compound & symmetry & system & functional & remark & result \\
\hline
bismuth selenochloride & Pnma & - & DFT (PBEsol) & - & mean electron mass 0.33 electron masses \\
YSb$_{4}$Te$_{7}$ & P$\bar{3}$m1 & Pb dopant on a Sb site ($\mathrm{Pb_{Sb}}$) (3-fold site), 1 in every 12 substituted & r2SCAN+D3(BJ) & - & density of states within about 0.4 eV of the Fermi level 0.342 states/eV per atom \\
Fe4GaAl3 & Pmmm & Zn substituting for Fe (next to 6 Al and 2 Ga), 6.25% Zn & DFT (PBEsol) & - & density of states within about 0.4 eV of the Fermi level 1.032 states/eV per atom; spin polarisation near the Fermi level -47.32 %; net spin moment of the cell 8.386 μB; largest spin moment on one atom 1.122 μB \\
ScSbO$_{4}$ & I4$_{1}$md & Ge dopant on a Sb site ($\mathrm{Ge_{Sb}}$), 1 in every 4 substituted & mBEEF & doubtful: it includes the strain energy of another functional's geometry & substitution energy 1.82 eV \\